{"compound": "zinc incorporated substitutionally at one lattice site 3.4 Å into ferromagnetic nickel from its (100) surface", "method": "rev-vdW-DF2", "remark": "this method missed its lab check on pure metals", "substitution energy (Zn taken from solid Zn, Ni returned to ferromagnetic solid Ni) [eV]": -0.42, "segregation energy (from the like site 5.2 Å deep, negative if this site is favored) [eV]": 0.03}
{"compound": "amorphous Ga2O3", "system": "Ga atom (bonded to 5 O at 1.87 to 1.98 Å) (the higher in coupling of 2 such), defect-free, quenched sample 6", "method": "HSE06 on r²SCAN geometries", "remark": "such values missed their lab check; a learned potential made the glass", "quadrupole coupling C_Q of ⁷¹Ga [MHz]": 19.6}
{"compound": "SiH2Cl2 adsorbed on Si-terminated Mo3Si(110) precovered with 7.4 Br per nm²", "system": "1.35 nm² cell", "method": "r²SCAN+rVV10//rev-vdW-DF2", "remark": "the same calculation in rev-vdW-DF2 missed its lab check on clean surfaces; an adsorbed state may be short-lived; it binds differently on the clean surface", "change in adsorption energy from the clean surface (positive if weaker) [eV]": 1.33}
{"compound": "WSi2", "space_group": "I4/mmm", "system": "S trapped at a vacancy of Si, S next to 5 W and 9 Si, including the vacancy's formation, S taken from S2 gas, removed Si referred to the pure element", "method": "RPBE on rescaled r²SCAN geometries", "remark": "not checked against measurements; vacancy energies converge slowly with the cell's size in this crystal", "solution energy (without zero-point energy) [eV]": 1.65, "solution energy (with zero-point energy from r2SCAN) [eV]": 1.69}